Calculated properties

Within RPBE, Sn in I41/amd (white-tin-type structure, in shear on (010) along [001], other stresses relaxed) (remark: not checked against measurements; so low a stress is rough, and there may be a later peak; the functionals may not fail in the same way; the crystal gives way abruptly) is found to have an engineering shear strain at the peak stress of 4.4 %.
Within DFT (r2SCAN), KTaO3 in Pm-3m (cubic perovskite structure, in shear on (001) along [110], other stresses relaxed) (remark: not checked against measurements; in r2SCAN an instability sets in before the peak) is found to have an engineering shear strain at the peak stress of 42 %.
Within DFT-PBEsol, TiO2 in I41/amd (anatase structure, in shear on (010) along [100], other stresses relaxed) (remark: not checked against measurements; in r2SCAN an instability sets in before the peak) is found to have an engineering shear strain at the peak stress of 42 %.
Ga2O3 in R-3c (corundum-type structure, in shear on (0001) along [-1100], other stresses relaxed) was studied in DFT-PBEsol (remark: not checked against measurements; in r2SCAN an instability sets in before the peak), where its engineering shear strain at the peak stress equals 21 %.
Pt2Si in I4/mmm (in shear on (011) along [100], other stresses relaxed) was studied in DFT-PBEsol (remark: not checked against measurements; the crystal gives way abruptly), where its engineering shear strain at the peak stress equals 7.9 %.
Within DFT (r2SCAN), Be in P63/mmc (in shear on (10-10) along [-12-10], other stresses relaxed) (remark: not checked against measurements) is found to have an engineering shear strain at the peak stress of 14.9 %.
AlP in F-43m (in shear on (111) along [-1-12], other stresses relaxed) was studied in DFT (r2SCAN) (remark: not checked against measurements; in r2SCAN an instability sets in before the peak), where its engineering shear strain at the peak stress equals 32.9 %.
Within RPBE, IrSi in Pnma (MnP-type structure, axes b < a < c, in shear on (001) along [010], other stresses relaxed) (remark: not checked against measurements) is found to have an engineering shear strain at the peak stress of 12.2 %.
SiC in P63mc (6H polytype, in shear on (0001) along [1-100], other stresses relaxed) was studied in RPBE (remark: not checked against measurements; the crystal gives way abruptly), where its engineering shear strain at the peak stress equals 26.2 %.
Within DFT-PBEsol, In in I4/mmm (body-centred tetragonal structure, in shear on (011) along [11-1], other stresses relaxed) (remark: not checked against measurements; in r2SCAN the structure is unstable, or nearly so, even before it's strained; so low a stress is rough, and there may be a later peak; the structure may change to another form before the highest stress; the functionals may not fail in the same way; earlier instabilities weren't tested) is found to have an engineering shear strain at the peak stress of 28 %.
Within DFT-PBEsol, CoAl in Pm-3m (in shear on (110) along [1-11], other stresses relaxed) (remark: not checked against measurements) is found to have an engineering shear strain at the peak stress of 31.5 %.
ZrSi2 in Cmcm (C49 structure, axes c < a < b, in shear on (010) along [001], other stresses relaxed) was studied in DFT (r2SCAN) (remark: not checked against measurements), where its engineering shear strain at the peak stress equals 17.5 %.
Within DFT (r2SCAN), HfSi2 in Cmcm (C49 structure, axes c < a < b, in shear on (100) along [001], other stresses relaxed) (remark: not checked against measurements; in r2SCAN an instability sets in before the peak) is found to have an engineering shear strain at the peak stress of 24.5 %.
Within DFT-PBEsol, AlSb in F-43m (in shear on (111) along [-1-12], other stresses relaxed) (remark: not checked against measurements) is found to have an engineering shear strain at the peak stress of 25.8 %.
AlN in F-43m (in shear on (111) along [-1-12], other stresses relaxed) was studied in RPBE (remark: not checked against measurements; in r2SCAN an instability sets in before the peak), where its engineering shear strain at the peak stress equals 35 %.
ZrS2 in P-3m1 (1T polytype, in shear on (0001) along [2-1-10], other stresses relaxed) was studied in r²SCAN+rVV10 (remark: not checked against measurements; the indices depend on the axes' setting, which may be turned 180° about c from the usual one), where its engineering shear strain at the peak stress equals 8.7 %.